formula  symmetry  case  functional  remark  result
an extra Mo atom in amorphous Ta50C25N25  -  relaxed from the largest voids, mean over sites  RPBE on r²SCAN geometries  the same calculation in r2SCAN missed its lab check; a learned potential made the glass; an estimate, as the glass settled further at some sites; the glass settled further at some sites; single hops understate the barrier to diffusion  solution energy at the easiest hop's saddle (against bulk Mo) 2.57 eV
amorphous In-Ga-Zn oxide (In:Ga:Zn = 5:1:6)  -  O atom (bonded to 3 In and 1 Zn; 3.11 Å from the defect) at interstitial H (charge -1; as H on metal; nearest metals Zn at 1.7 Å, In at 1.9 Å, Zn at 2.2 Å, Zn at 3.3 Å and In at 3.5 Å)  HSE06 on r²SCAN geometries  such values missed their lab check; a learned potential made the glass; usually not the lowest form at this charge; the sign means little, as η is near 1  quadrupole coupling C_Q of ¹⁷O -1.78 MHz
low-density a-InGaZnO$_4$ (ρ = 4.75 g/cm³)  -  Ga atom (neighbours O at 1.81, 1.84 and 1.92 Å; H at 1.63 Å; nearest metal Zn at 2.95 Å; 1.63 Å from the defect) at an O vacancy with one H 4.1 Å away (charge +1; as H on metal; the missing O was bonded to 2 Ga and 1 Zn; the metals nearest to the vacant site are Zn at 2.0 Å, Ga at 2.5 Å, Ga at 3.3 Å, In at 3.6 Å and In at 3.7 Å)  r²SCAN ΔSCF  not checked against measurements; a learned potential made the glass; includes a lasting rearrangement of the glass; without the cell's charged background, about 0.2 eV higher per unit of positive charge  core-level Ga 2p binding-energy shift (relative to its element's mean in the defect-free film) 0.48 eV
gaseous InMeI2  -  name: diiodo(methyl)indium  binary-encounter-Bethe (BEB) theory on G0W0 levels//ωB97X-D3(BJ)  not checked against measurements  electron-impact ionization rate coefficient (Maxwellian electrons, kT = 2 eV) 9.8e-16 m³/s; electron-impact ionization rate coefficient (Maxwellian electrons, kT = 3 eV) 6.9e-15 m³/s; electron-impact ionization rate coefficient (Maxwellian electrons, kT = 5 eV) 3.8e-14 m³/s; electron-impact ionization rate coefficient (Maxwellian electrons, kT = 10 eV) 1.6e-13 m³/s
adsorbate-free Pt(111) surface  -  ordered monolayer of the phosphonic acid C6H7O3P (R-PO(OH)2 → RPO3* + H2, R = phenyl), 4.28 molecules per nm², 2 per cell  BEEF-vdW on rev-vdW-DF2 geometries  not checked against measurements  reaction energy per molecule (from the uncoated surface and the gas, negative if favourable) 0.43 eV; work function of the uncoated surface 5.92 eV
4H-SiC  P63mc  vanadium (V, which isn't a vacancy) on Si's site next to a vacancy of Si, on the hexagonal site of Si and the quasi-cubic site of Si, net spin 1 μB at charge -2 and 0 μB at charge -3  DFT-r2SCAN  the spin is unsure; may be a broken-symmetry spin state; such energies were too low in their lab check  vertical photoionization energy (electron release from charge -3) 0.46 eV; vertical emission energy if radiative (hole capture at charge -3) 2.14 eV
non-polar orthorhombic HfO$_2$ (space group Pbcn) doped with 6.25 cat.% La and charge-balanced by oxygen vacancies on 1.56% of oxygen sites  -  clamped to the polar phase's (111) plane at +2% biaxial strain, in its own lowest orientation, one quasi-random Hf30La2O63 cell  DFT-r2SCAN  not checked against measurements  shortest edge of the pseudocubic cell 5.056 Å; middle edge of the pseudocubic cell 5.239 Å; longest edge of the pseudocubic cell 5.546 Å
amorphous ternary oxide containing gallium and zinc in a mole ratio of 5 to 1  -  O atom (bonded to 2 Ga and 1 Zn; 3.39 Å from the defect) at an O vacancy holding one H (charge +1; as H on metal; the missing O was bonded to 3 Ga and 1 Zn; nearest metals Ga at 1.7 Å, Ga at 2.1 Å, Ga at 2.3 Å, Zn at 2.8 Å and Ga at 3.5 Å)  LAK on r²SCAN geometries  such values missed their lab check; a learned potential made the glass  quadrupole coupling C_Q of ¹⁷O 5.25 MHz
3C-GaP  -  N$_{\mathrm{P}}$–S$_{\mathrm{P}}$, charge 0, spin 1/2, about Cs symmetry, nucleus: S with 4 Ga at 2.40 to 2.59 Å, part of the defect, 2.59 Å from the atom with the most spin  DFT-HSE06  this charge is never the stable one; the isotropic part lacks core polarization  principal ³³S hyperfine value (smallest in size) 82.6 MHz; principal ³³S hyperfine value (middle in size) 85.1 MHz; principal ³³S hyperfine value (largest in size) 91.0 MHz
pristine (0001) facet of α-phase Al$_2$O$_3$  -  surface O atom (bonded to Al, and to W of the adsorbate; 0.5 Å above the adsorbate-free surface's top heavy atom) beside the adsorbed product of the step WF5* → WF4* + F* (earlier: WF6 dissociates at its bond to F), coverage 0.73 per nm²  r²SCAN on r²SCAN+rVV10 geometries  the product may have lower forms  Bader charge of O (ground state) -0.98 e
amorphous SiO$_2$ with a surface OH density of 4.1 nm⁻²  -  band of the antisymmetric N-C stretch of CH2 bonded to C and N (mixed with the skeletal bend at CH2 bonded to two C; 2 modes per cell) at the reacting site after the step O-H* + SiMe3(NC4H8) → O-SiMe2(NC4H8)* + CH4, 1.5 nm² cell  r²SCAN+rVV10  one small patch, and a learned potential made the glass; the product may have lower forms  mean length of the stretching bonds 1.496 Å; Cartesian force constant between the bond's two atoms (along the bond) 14.0 eV/Å²; share of the named motion in the band 22 %
extra oxygen atom in an interstitial position near the SiO$_2$/SiC(1$\bar{1}$00) boundary (4H polytype)  -  1.8 Å into the 4H-SiC from interface 2, bonded to 1 C + 1 Si at charge +2, bonded to 3 Si at charge -2  HISS  one site in one model; shallow levels aren't counted; includes a wider rearrangement of the stack; the defect moves or rebonds away from this site  stable charge across the gap of 4H-SiC 0.00 e
one Cs atom on free-standing monolayer 1H-MoSe2 with one Mo vacancy  -  -  HSE06+rVV10 on r²SCAN+rVV10 geometries  the same calculation in r2SCAN+rVV10 missed its lab check  binding energy (at its deepest site, against the free atom, positive if bound) 3.32 eV; energy relative to the free atom (at the transition state for passing through) 0.95 eV; energy relative to an adatom on the pristine sheet (at its deepest site) -1.51 eV; energy relative to an adatom on the pristine sheet (at the transition state for passing through) 2.77 eV
(Zn, Zr) co-doped layered hexagonal GaN with 16.7% Zn and 16.7% Zr on the cation sites, layers held flat  -  clamped to the wurtzite phase's (0001) plane at +2% biaxial strain, one quasi-random Ga32Zn8Zr8N48 cell  DFT-PBEsol  not checked against measurements  energy relative to the wurtzite film 260.1 meV per formula unit
H$_3$O⁺-mediated Ge–Se bond hydrolysis in GeH$_2$(OH)–SeGeH$_3$ (GeSe cluster model) in aqueous solution  -  3 further explicit waters, etchant at 1 mol/L, associative path  PBE0-D3(BJ)/SMD//B3LYP-D4  this method missed its lab check; probably too high, as the hydronium must stay beside the bond  Gibbs energy barrier at 25 °C (largest rise from the reactants or any minimum reached first) 101.2 kJ/mol; log10 of the Eyring rate per bond in s⁻¹ (25 °C, 1 mol/L of etchant) -4.9
Al2O3 on cation-terminated In0.5Ga0.5As(001)  -  As atom (bonded to 1 Ga at 2.52 Å and 2 In at 2.59 to 2.63 Å; 2.7 Å from the defect's centre; 1.9 Å into the In0.5Ga0.5As from the interface) at a Ga dangling bond (backed by two As and one O) with Si in place of the Ga (charge 0; 0.2 Å into the In0.5Ga0.5As from the interface) in a stack  r²SCAN ΔSCF on HSE06 geometries  atoms' shifts narrowly missed their lab check; one small model of the interface; the alloy is an ordered stand-in  core-level As 3d binding-energy shift (relative to the mean line inside the In0.5Ga0.5As without the defect) 0.05 eV
bare Rh(111) slab  -  C atom (in CO; bonded to O, and to 3 Rh of the surface) of reacted Cr(CO)6 (split into C4CrO4 (on Rh) and 2 × CO (on Rh)), coverage 1.01 per nm²  PBEsol ΔSCF on r²SCAN+rVV10 geometries  not checked against measurements; other products may be lower  core-level C 1s binding-energy shift (relative to C bonded to O and Cr in gaseous Cr(CO)6, after adding the adsorbate-free surface's work function) -2.88 eV
polar orthorhombic (Pca21) HfO2 with Gd on 6.25% of the cation sites and compensating vacancies on 1.56% of the O sites  -  (111) film at +3% biaxial strain, one quasi-random Hf30Gd2O63 cell, uniform polarization reversal with oxygen crossing the cation planes, through Pbcm  r²SCAN+rVV10  not checked against measurements  switching barrier 180.3 meV per formula unit; energy of the reversed state relative to the start, with the dopants left in place -3.2 meV per formula unit; spontaneous polarization (half the charge switched along c) 74.0 μC/cm²; spontaneous polarization (normal to the film) 41.6 μC/cm²
amorphous In-Ga-Zn-O (In:Ga:Zn = 3:2:1)  -  O atom (bonded to 2 In, 1 Ga and 1 Zn; 2.62 Å from the defect) at an O vacancy (charge 0; the missing O was bonded to 1 In, 1 Ga and 1 Zn; nearest metals Zn at 1.5 Å, Ga at 1.7 Å, In at 2.5 Å, In at 3.1 Å and Ga at 3.4 Å)  LAK on r²SCAN geometries  such values missed their lab check; a learned potential made the glass  quadrupole coupling C_Q of ¹⁷O -2.32 MHz
tetragonal NTi$_2$  P4$_2$/mnm, no. 136  anti-rutile-type structure, in tension along [001], other stresses relaxed  DFT-r2SCAN  -  distance between the Ti-N neighbours that the load stretches most (at 12.5% tensile strain) 2.204 Å; distance between the Ti-N neighbours that the load stretches most (at 15% tensile strain) 2.231 Å; distance between the Ti-N neighbours that the load stretches most (at 17.5% tensile strain) 2.260 Å; distance between the Ti-N neighbours that the load stretches most (at 20% tensile strain) 2.288 Å; distance between the Ti-N neighbours that the load stretches most (at 22.5% tensile strain) 2.316 Å; distance between the Ti-N neighbours that the load stretches most (at 25% tensile strain) 2.343 Å
splitting of SiH$_3$CH$_3$* into CH$_3$* and SiH$_3$* on the silicon-terminated (110) face of Mo$_3$Si already carrying 17.7 adsorbed fluorine atoms per square nanometer  -  1.35 nm² cell  harmonic transition-state theory on r²SCAN+rVV10//rev-vdW-DF2  the same calculation in rev-vdW-DF2 missed its lab check on clean surfaces' barriers; the surface itself rearranges; the layer rearranges into a higher form than its reference, and a lower one may exist; only an estimate, as no saddle converged  log10 of the forward rate constant in s⁻¹ (200 °C) -40.1; log10 of the forward rate constant in s⁻¹ (300 °C) -31.4; log10 of the forward rate constant in s⁻¹ (400 °C) -25.2; log10 of the backward rate constant in s⁻¹ (300 °C, per site at unit coverages) -0.8; log10 of the reaction probability per collision from the gas (300 °C, if the layer doesn't block it) -44.1
the product complex of the gas-phase protolysis Hf(N(CH3)2)3Cp + CH3OH → Hf(N(CH3)2)2(CH3O)Cp + HN(CH3)2  -  singlet  ωB97X-D3(BJ)  -  H-N distance (bond that the reaction forms) 1.02 Å; H-N Mayer bond order (bond that the reaction forms) 0.94
Al(CH3CH(CH2)CH3)2(acac) adsorbed on Al-terminated NiAl(100)  -  acac: acetylacetonate  detailed balance with unit sticking on optB88-vdW//rev-vdW-DF2  the same calculation in rev-vdW-DF2 missed its lab check on binding energies  log10 of the desorption rate constant in s⁻¹ (200 °C) -17.5; log10 of the desorption rate constant in s⁻¹ (300 °C) -10.7; log10 of the desorption rate constant in s⁻¹ (400 °C) -6.0
amorphous In-Ga-Zn-O (In:Ga:Zn = 1:1:2)  -  metal with a share of the trapped electrons at an O vacancy holding one H (charge -1; with two electrons trapped on metals)  HSE06 on r²SCAN geometries  such values missed their lab check, which had only other elements; a learned potential made the glass; some sites may ionize in a larger cell; some sites include a lasting rearrangement of the glass; most sites are probably less stable than at charge +1  size of the quadrupole coupling C_Q of ¹¹⁵In (mean over 23 sites where that is In) 314 MHz; size of the quadrupole coupling C_Q of ¹¹⁵In (lowest of 23 sites where that is In) 146 MHz; size of the quadrupole coupling C_Q of ¹¹⁵In (highest of 23 sites where that is In) 487 MHz; scatter (1σ) of the size of the quadrupole coupling C_Q of ¹¹⁵In (over 23 sites where that is In) 102 MHz; size of the quadrupole coupling C_Q of ¹¹⁵In (mean over the 7 sites where it's bonded to 3 O) 385 MHz; size of the quadrupole coupling C_Q of ¹¹⁵In (mean over the 12 sites where it's bonded to 4 O) 313 MHz
amorphous Ga2O3  -  O atom (bonded to 3 Ga; 2.45 Å from the defect) (the lower in shift of 2 such) at interstitial H (charge -1; as a hydroxyl; nearest metals Ga at 2.5 Å, Ga at 2.6 Å, Ga at 3.1 Å, Ga at 3.1 Å and Ga at 3.2 Å)  DFT-r2SCAN  not checked against measurements; a learned potential made the glass; metals trap two of the electrons; includes a lasting rearrangement of the glass; without the cell's charged background, about 0.2 eV higher per unit of positive charge; with the core hole its sign may differ  initial-state O 1s binding-energy shift (relative to its element's mean in the defect-free film) -0.58 eV; initial-state O 1s binding-energy shift (relative to the same atom without the defect) -0.44 eV
substitutional H on an O site in amorphous indium tin oxide (In/Sn = 1/1)  -  mean over sites  DFT-HSE06  a learned potential made the glass; not checked against measurements; the RPA puts such levels lower in energy; some of its traps are shallow in r2SCAN, and may ionise in a larger cell; leaves out sites that trap nothing; at some sites another trap is over 1 eV lower  transition level below conduction band (+1/-1) -0.85 eV; transition level below conduction band (+1/-1, after any downhill hop at each charge) -1.24 eV
W  Im-3m  adsorbed atomic C on the (110) surface, unreconstructed, with the step along [1-11], on the vicinal (5 4 -1) surface with terraces 11.6 Å wide, one C per 8.2 Å of step, with C at the step, bonded to 1 W of the step's edge, 1 W of the terrace and 2 W of the step's foot  RPBE on rescaled PBEsol geometries  not checked against measurements  energy relative to its best terrace site 0.23 eV
amorphous In-Ga-Zn-O (In:Ga:Zn = 2:3:1)  -  O atom (bonded to 2 In and 1 Zn at 1.95 to 2.08 Å), defect-free, quenched sample 7  DFT-r2SCAN  such values missed their lab check; a learned potential made the glass  quadrupole coupling C_Q of ¹⁷O 5.32 MHz; field-gradient asymmetry η 0.70
the reaction TiCpCl3(g) + 2 SiH3CH3(g) → TiSi2(s) + CpH(g) + 2 CH4(g) + 3 HCl(g)  -  -  optB88-vdW//rev-vdW-DF2  this method missed its lab check, putting depositions too far uphill  electronic reaction energy 2.90 eV; reaction free energy with each gas at 1 bar (200 °C) 1.31 eV; reaction free energy with each gas at 1 bar (300 °C) 0.97 eV; reaction free energy with each gas at 1 bar (400 °C) 0.64 eV
cyclo[CH$_2$CH$_2$CH$_2$CH$_2$CHCH]_ads → cyclo[CH$_2$CH$_2$CH$_2$CHCHCH]_ads + H_ads at the Si/Ti-terminated Ti$_5$Si$_3$(0001) surface  -  -  RPBE//rev-vdW-DF2  not checked against measurements; the program warned about an electronic state  reaction energy (each species adsorbed separately) -0.93 eV
Mn adatom on Mg(0001)  -  -  transition-state theory on RPBE with r²SCAN+rVV10's prefactor  the same calculation in r2SCAN+rVV10 missed its lab check on barriers; only a scale, as the barrier is under 3 kT  rate per path of hopping in the easiest direction (25 °C) 1e+12 s⁻¹; rate per path of hopping in the easiest direction (100 °C) 1.1e+12 s⁻¹; rate per path of hopping in the easiest direction (250 °C) 1.2e+12 s⁻¹; rate per path of hopping in the easiest direction (400 °C) 1.3e+12 s⁻¹
a shorted capacitor of tetragonal (P4mm) BaTiO3 (001) between Ru(0001) electrodes  -  11 cation planes thick, ending in BaO, hcp Ru strained to fit the film, single domain  r²SCAN+rVV10  not checked against measurements; an interface reacted  out-of-plane polarization in the film's middle as a share of the bulk's 104 %